Within r2SCAN+D3(BJ), a Sc_Ga center in GaS (space group R-3m) (1 of 14 replaced) is found to have a substitution energy of -1.35 eV.
Within hybrid DFT (HSE06), a Pd_Ni center in Ti4Pt3NiGe4 (space group R3m) (1 of 4 replaced) is found to have a substitution energy of -0.15 eV.
A Cd_Ni center in Ni2In3 (space group P-3m1) (1 of 12 replaced) was studied in MACE-MPA-0 (machine-learned potential), where its substitution energy equals 1.30 eV.
P substituting for Te in Hf3Te (space group P1) (1 in 8) was studied in PET-OMat-S (machine-learned potential), where its substitution energy equals -1.68 eV.
Pd substituting for Ir (next to 8 Ir and 4 Ru) in RuIr3 (space group P4/mmm) (1 in 24) was studied in hybrid DFT (HSE06), where its substitution energy equals 0.66 eV.
Within r2SCAN+D3(BJ)+SOC, an In_Cd center (site 2 of 5) in Cd5Zn3S8 (space group P3m1) (1 of 15 replaced) is found to have a substitution energy of 1.12 eV.
Within PET-MAD-S 1.6 (machine-learned potential), a Sb_Si center in monoclinic Pt3Si (1 of 8 replaced) is found to have a substitution energy of 1.92 eV.
A Si_Zn center in ZnGeO3 ilmenite (1 of 8 replaced) was studied in DFT (LDA) (remark: doubtful: it includes the strain energy of another functional's geometry), where its substitution energy equals 2.16 eV.
Within r2SCAN+rVV10, a Cr_Pt center in Sn3PtS7Te (space group R3m) (1 of 4 replaced) is found to have a substitution energy of -1.08 eV.
Within MACE-MPA-0 (machine-learned potential), V substituting for Mn in Mn2Ga5 (space group P4/mbm) (1 in 12) is found to have a substitution energy of -0.09 eV.
A Hf_Ti center in ZrTiSi2O8 (space group Cm) (1 of 4 replaced) was studied in optB88-vdW (remark: doubtful: it includes the strain energy of another functional's geometry), where its substitution energy equals -1.37 eV.
Within DFT (r2SCAN), a Ni_Co center in CsCl-type CoAl (1 of 16 replaced) is found to have a substitution energy of -0.01 eV.